DFT results

At the r²SCAN level, ZrK2TeO6 (Fm-3m, no. 225) shows a ratio of bulk to shear moduli (K/G) of 1.47, a longitudinal acoustic velocity of 8.01 km s⁻¹, a transverse acoustic velocity of 4.78 km s⁻¹, an average sound speed v_avg of 5.29 km s⁻¹, a Debye temperature of 670 K and a minimum lattice thermal conductivity κ_min of 1.8 W/m·K.
According to r²SCAN, SnZnCa2O5 (Cmc21, no. 36) has a volume per atom of 13 Å³/atom.
According to r2SCAN+rVV10, Bi2Pb3Se2S4 (R-3m, no. 166) has a m_n* parallel to the (001) plane of 0.18 m₀ and a m_e* along c of 0.57 m₀.
According to r2SCAN+U, Ba2CuMnP4O14 (P1, no. 1) has an effective mass of electrons along the crystallographic a axis of 9.2 m₀.
At the r²SCAN level, Pt2MoGe2Si (Pmc21, no. 26) shows a volume per atom of 15 Å³/atom.
At the r2SCAN+rVV10 level, UBiLiS4 (Imma, no. 74) shows a volume per atom of 26 Å³/atom.
At the r²SCAN level, SnAu2Pd9 (P4/mmm, no. 123) shows a B_0 of 174 GPa.
At the r2SCAN+rVV10 level, SrH4S3O12 (P-1, no. 2) shows an electron effective mass along a direction 27° from [100] of 0.54 m₀, an electron effective mass at 21° from [11−1] of 0.55 m₀ and an electron effective mass at 6° from [1−1−1] of 0.58 m₀.
At the r2SCAN+rVV10 level, Y6SbP2Te3 (C2/m) shows a formation energy of -1.7 eV atom⁻¹.
At the r²SCAN level, Zn2TcZr3 (P4/mmm, no. 123) shows an average Bader charge of Zr of 1.24 e, an average Bader charge of Tc of -1.58 e and an average Bader charge of Zn of -1.07 e.
At the r²SCAN level, CuCo3La2Ge4 (P-4m2, no. 115) shows an average Bader charge of La of 1.52 e, an average Bader charge of Co of -0.33 e, an average Bader charge of Cu of -0.21 e and an average Bader charge of Ge of -0.46 e.
According to r²SCAN, Fe2CeGe2 (I4/mmm, no. 139) has a d(log moment)/d(log volume) of 0.57 and a bulk modulus under hydrostatic loading of 104 GPa.